Calculated properties

CaZrTeO₆ (P312) by optPBE-vdW → bulk modulus 96 GPa
BaMgZn₂Al₂ (P3̄m1) by DFT (PBEsol) → bulk modulus 50 GPa
ordered Cs₀.₇₅K₀.₂₅I (Cmmm) by DFT-LDA → bulk modulus 19 GPa
Ge2S2SeTe (P3m1) by rVV10 → bulk modulus 39 GPa
Y₂NS (P6₃/mmc) by DFT (PBEsol) → bulk modulus 129 GPa
ScNiCu (Cmcm) by PET-OMat-S (machine-learned potential) → bulk modulus 113 GPa
Cs4KCuO2Te (P4/mmm) by MACE-MPA-0+D3(BJ) (machine-learned potential) → bulk modulus 23 GPa
PdAuCuZn (Pmmm) by SevenNet-l3i5 (machine-learned potential) → bulk modulus 136 GPa
La₂NiN₂ (I4/mmm) by MACE-MPA-0 (machine-learned potential) → bulk modulus 96 GPa
Li₂HgSnSSe₃ (Cm) by DFT (r2SCAN) → bulk modulus 36 GPa
HfCuGa2 (P4/mmm) by hybrid DFT (HSE06) → bulk modulus 120 GPa
BaZrP2 (R-3m) by PET-OMAD-S (machine-learned potential) → bulk modulus 75 GPa
Zn₂CdGe₃As₆ (C2) by DFT (PBEsol) → bulk modulus 65 GPa
In₂SnSi₃O₁₁ (P1) by SevenNet-l3i5+D3(BJ) (machine-learned potential) → bulk modulus 54 GPa
ordered Ba₂Mg₀.₅Zn₀.₅ (P4/mmm) by HISS → bulk modulus 13 GPa
Nb₄AuC₂S (P6̄m2) by MACE-MPA-0 (machine-learned potential) → bulk modulus 163 GPa